First-principles data

Ti at the Σ9 (221)[1-10] symmetric tilt grain boundary in fcc Ir, most stable site, one solute atom per 0.89 nm² | r2SCAN | shortest Ti–Ir interatomic distance involving the solute: 2.62 Å | net Bader charge of the Ti solute: 1.63 e | V_Voronoi of the Ti solute: 14.1 Å^3